Zn$_{5}$Ga intermetallic (space group P$\bar{6}$2m)
functional: r2SCAN
absorption of a small sphere in water (400 to 700 nm): 5.8 μm²/μm³
absorption of a small sphere in water (700 to 1350 nm): 2.6 μm²/μm³

SrAlGe (strontium aluminum germanide) (space group P$\bar{6}$m2)
functional: r2SCAN
absorption of a small sphere in water (400 to 700 nm): 14 μm²/μm³
absorption of a small sphere in water (700 to 1350 nm): 11 μm²/μm³

Ag$_{3}$In$_{4}$ intermetallic (space group P6/mmm)
functional: r2SCAN
absorption of a small sphere in water (400 to 700 nm): 8.3 μm²/μm³
absorption of a small sphere in water (700 to 1350 nm): 1.3 μm²/μm³

NiPt$_{2}$Sn$_{4}$ intermetallic (space group C2/m)
functional: r2SCAN
absorption of a small sphere in water (400 to 700 nm): 13 μm²/μm³
absorption of a small sphere in water (700 to 1350 nm): 4.1 μm²/μm³